Al2Mo3O8 (P63mc) by r2SCAN meta-GGA → bulk modulus 221 GPa
BaOs2Ir2B4 (P-4) by r2SCAN meta-GGA → bulk modulus 234 GPa
Ru7Zr4As6 (Im-3m) by r2SCAN meta-GGA → bulk modulus 205 GPa
Hf2AsSe2 (R-3m) by r2SCAN+D4 → bulk modulus 43 GPa
ScNb4C4H (I4/m) by r2SCAN meta-GGA → bulk modulus 224 GPa
β-AlGaO3 by r2SCAN meta-GGA → bulk modulus 193 GPa
hexagonal WC by DFT (PBEsol) → bulk modulus 410 GPa; vs measured: bulk modulus = 421 GPa
TaHgBa2O6 (Fm-3m) by r2SCAN meta-GGA → bulk modulus 130 GPa
MoGe (P213) by r2SCAN meta-GGA → bulk modulus 201 GPa
ordered Ga0.5Al0.5Cl2 (Pnna) by r2SCAN meta-GGA → bulk modulus 9 GPa
(NO)(PF6) (P21) by r2SCAN+rVV10 → bulk modulus 22 GPa
Hf2Mg2Te4IBr3 (P3m1) by r2SCAN+rVV10 → bulk modulus 24 GPa
V2CaO4 (P21/c) by r2SCAN+U → bulk modulus 183 GPa
Cu2Sr2O5 (Pnma) by r2SCAN+U → bulk modulus 77 GPa
WMn2Si (Fm-3m) by DFT (PBEsol) → bulk modulus 298 GPa
NdPrTe2 (P63mc) by r2SCAN+rVV10 → bulk modulus 64 GPa
ordered Mg0.5Cd0.5P2 (Pc) by r2SCAN+rVV10 → bulk modulus 62 GPa
Sc2O2Te (P-3m1) by r2SCAN meta-GGA → bulk modulus 118 GPa
Nb3Ba4O10 (I4/mmm) by r2SCAN meta-GGA → bulk modulus 149 GPa
WMg4O5 (I4/m) by r2SCAN+U → bulk modulus 174 GPa
ZrAsTe (P4/nmm) by r2SCAN+D4 → bulk modulus 41 GPa
ordered CaIn0.5Ga0.5 (Fm-3m) by DFT (PBEsol) → bulk modulus 40 GPa
GaHg2Te3I (P21) by r2SCAN+rVV10 → bulk modulus 26 GPa
NiNbB (Pnma) by r2SCAN meta-GGA → bulk modulus 271 GPa